Computed values

- a-SiO2 with an OH site density of 4.1 sites/nm², pentakis(dimethylamido)tantalum adsorbed on a full inhibitor layer of bis(dimethylamino)dimethylsilane (bound by SiMe2(NMe2)2 + H* → SiC4H12N* + C2H7N; 2.1 per nm²), slab cell with a surface area of 1.45 nm²: transition-state theory on r²SCAN+rVV10 (remark: not checked against measurements; one patch of a glass that a learned potential made; the slab has a lower form; with estimated vibrations) Arrhenius parameter Ea of molecular desorption at 250 °C 0.71 eV, log10 of the prefactor of molecular desorption in s⁻¹ at 250 °C 19.6, log10 k_des (k_des in s⁻¹) for desorption of the intact molecule at 150 °C 11.2, log10 k_des (k_des in s⁻¹) for desorption of the intact molecule at 250 °C 12.8